DFT results

silicon dangling bond back-bonded to three silicon atoms near the interface of HfSiO4 with Si(001), 0.6 Å into the Si from interface 1, the upper (001) face of Si against HfSiO4, total charge 0, reaction: Si-H + HCl → Si-Cl + H2 | r2SCAN+rVV10 (remark: one path at one site in one model; not checked against measurements) | E_rel of the initial state (ref. charge-neutral passivated site alone and free HCl): 0.42 eV | ΔETS relative to a lone neutral passivated DB and HCl gas: 0.83 eV | EFS relative to isolated neutral passivated site + HCl(g): -0.35 eV | ΔE(∞), reactants and products each at infinite separation: -0.37 eV
a Si dangling bond (backed by two Si and one O) near the interface of SiO2 on Si(001), 1.2 Å into the Si from interface 1, total charge 0, reaction: Si-H + HCl → Si-Cl + H2 | HSE06 (remark: one path at one site in one model; the reactants have a lower arrangement; not checked against measurements) | E_rel of the initial state (ref. charge-neutral passivated site alone and free HCl): 0.72 eV